Sc$_6$In$_2$N (#225)
functional: r2SCAN meta-GGA
density of electronic states g(E) within roughly 0.4 eV on either side of the Fermi level: 0.893 states/eV per atom

CaMg$_2$Au$_2$ (#139), Cd replacing Ca, 1 out of 5
functional: DFT (PBEsol)
density of electronic states g(E) within roughly 0.4 eV on either side of the Fermi level: 0.400 states/eV per atom

V14MoIr (P4/mmm)
functional: r²SCAN+SOC
density of electronic states g(E) within roughly 0.4 eV on either side of the Fermi level: 1.283 states/eV per atom

Y$_5$Ge$_3$ (#193), Si replacing Ge, 1 out of 12
functional: DFT (PBEsol)
density of electronic states g(E) within roughly 0.4 eV on either side of the Fermi level: 0.648 states/eV per atom

HfTa3C2As2 (P3m1), Pb substituting for As (next to 3 Hf and 3 Ta), 1 in 8
functional: TM
density of electronic states g(E) within roughly 0.4 eV on either side of the Fermi level: 0.272 states/eV per atom

AgIn$_6$Bi (#123)
functional: GAM
density of electronic states g(E) within roughly 0.4 eV on either side of the Fermi level: 0.446 states/eV per atom

YCrPt$_6$ (#123), neutral Y-on-Pt antisite defect (next to 8 Pt and 4 Y), 32-atom host supercell
functional: r2SCAN meta-GGA
density of electronic states g(E) within roughly 0.4 eV on either side of the Fermi level: 0.763 states/eV per atom
spin polarization near the Fermi level: 37.55 %
total spin moment m$_s$ of the cell: 12.43 μB
maximum local spin moment: 3.294 μB

Pt$_4$Au (#12)
functional: HSE06 hybrid DFT
density of electronic states g(E) within roughly 0.4 eV on either side of the Fermi level: 0.916 states/eV per atom

La$_6$As$_3$TeSe$_2$ (#2), Cl replacing Se, 1 out of 6
functional: v2-sregTM
density of electronic states g(E) within roughly 0.4 eV on either side of the Fermi level: 0.442 states/eV per atom

nickel arsenide sulfide (#29)
functional: HSE12s
density of electronic states g(E) within roughly 0.4 eV on either side of the Fermi level: 0.428 states/eV per atom

MgTiIrRh (#216), Pt replacing Rh, 1 out of 8
functional: HSE06 hybrid DFT
density of electronic states g(E) within roughly 0.4 eV on either side of the Fermi level: 0.249 states/eV per atom

Ta$_4$AlS$_8$ (#119), neutral N at an interstitial site, 26-atom host supercell
functional: r2SCAN meta-GGA
density of electronic states g(E) within roughly 0.4 eV on either side of the Fermi level: 0.274 states/eV per atom

Zr$_3$NbSe$_8$ (#166)
functional: DFT-LDA
density of electronic states g(E) within roughly 0.4 eV on either side of the Fermi level: 0.358 states/eV per atom

Sr$_3$PtIn$_3$Sn$_2$ (#157)
functional: HSE06 hybrid DFT
density of electronic states g(E) within roughly 0.4 eV on either side of the Fermi level: 0.341 states/eV per atom

NbRu$_2$Fe (#123), neutral missing Ru atom, 32-atom host supercell
functional: BEEF-vdW
density of electronic states g(E) within roughly 0.4 eV on either side of the Fermi level: 0.857 states/eV per atom
spin polarization near the Fermi level: -32.86 %
total spin moment m$_s$ of the cell: 32.69 μB
maximum local spin moment: 3.131 μB

Ca4AuAg2In (R-3m), Ga substituting for Au, 1 in 4
functional: r²SCAN+SOC
density of electronic states g(E) within roughly 0.4 eV on either side of the Fermi level: 0.554 states/eV per atom

SrMgIrGe$_2$ (#119), neutral interstitial Ge, 25-atom host supercell
functional: MS1
density of electronic states g(E) within roughly 0.4 eV on either side of the Fermi level: 0.437 states/eV per atom

Y$_2$ScGa$_2$ (#127), In replacing Ga, 1 out of 12
functional: HSE06 hybrid DFT
density of electronic states g(E) within roughly 0.4 eV on either side of the Fermi level: 0.645 states/eV per atom

Hf$_2$Ta$_2$Se$_7$Te (#6), Bi replacing Se (site 5 of 7), 1 out of 14
functional: HSE06+D3(BJ)
density of electronic states g(E) within roughly 0.4 eV on either side of the Fermi level: 0.353 states/eV per atom

TaNb$_5$C$_3$ (#146)
functional: r²SCAN+SOC
density of electronic states g(E) within roughly 0.4 eV on either side of the Fermi level: 0.366 states/eV per atom

LaPtAlSi$_2$ (#107), neutral missing La atom, 45-atom host supercell
functional: HSEsol
density of electronic states g(E) within roughly 0.4 eV on either side of the Fermi level: 0.267 states/eV per atom

Sr$_3$InO (#51), neutral missing Sr atom (9-fold site), 30-atom host supercell
functional: r²SCAN+D3(BJ)
density of electronic states g(E) within roughly 0.4 eV on either side of the Fermi level: 0.493 states/eV per atom

ordered Hf$_{0.5}$Ti$_{0.5}$Cr$_2$ (#216), neutral Hf-on-Cr antisite defect, 24-atom host supercell
functional: HISS
density of electronic states g(E) within roughly 0.4 eV on either side of the Fermi level: 0.500 states/eV per atom

TaNb$_2$WSe$_8$ (#44), neutral W-on-Nb antisite defect, 24-atom host supercell
functional: HSE06+D3(BJ)
remark: doubtful: the cell's symmetry or starting geometry may have kept it from a lower structure
density of electronic states g(E) within roughly 0.4 eV on either side of the Fermi level: 0.368 states/eV per atom

Ti$_2$MnPd$_9$ (#123), Mg replacing Mn, 1 out of 4
functional: r²SCAN+rVV10
density of electronic states g(E) within roughly 0.4 eV on either side of the Fermi level: 0.534 states/eV per atom
spin polarization near the Fermi level: 3.94 %
total spin moment m$_s$ of the cell: 13.07 μB
maximum local spin moment: 4.291 μB

ZrTi$_4$NbN$_6$ (#156), neutral missing N atom (site 4 of 6), 48-atom host supercell
functional: HSE06 hybrid DFT
remark: doubtful: the cells may differ in a second way, such as a distortion that only some of them made, so their differences needn't come from the stated change
density of electronic states g(E) within roughly 0.4 eV on either side of the Fermi level: 0.321 states/eV per atom

Pd$_5$AuAg$_2$ (#55), neutral missing Ag atom, 32-atom host supercell
functional: HISS
density of electronic states g(E) within roughly 0.4 eV on either side of the Fermi level: 0.551 states/eV per atom

TiIrCo$_6$ (#123), neutral Co-on-Ir antisite defect, 32-atom host supercell
functional: DFT (PBEsol)
density of electronic states g(E) within roughly 0.4 eV on either side of the Fermi level: 1.403 states/eV per atom
spin polarization near the Fermi level: -10.46 %
total spin moment m$_s$ of the cell: 22.05 μB
maximum local spin moment: 1.786 μB

Hf$_3$GeCN (#164), Al replacing Ge, 1 out of 6
functional: DFT (PBEsol)
density of electronic states g(E) within roughly 0.4 eV on either side of the Fermi level: 0.289 states/eV per atom

Hf$_5$TiC$_3$N$_3$ (#156), neutral missing N atom (site 3 of 3), 36-atom host supercell
functional: mBEEF
density of electronic states g(E) within roughly 0.4 eV on either side of the Fermi level: 0.250 states/eV per atom

TaNiCuZn (#216), Au replacing Zn, 1 out of 8
functional: optB88-vdW
density of electronic states g(E) within roughly 0.4 eV on either side of the Fermi level: 0.494 states/eV per atom

Ti$_8$C$_4$NO$_3$ (#166), neutral missing O atom, 32-atom host supercell
functional: r2SCAN meta-GGA
density of electronic states g(E) within roughly 0.4 eV on either side of the Fermi level: 0.366 states/eV per atom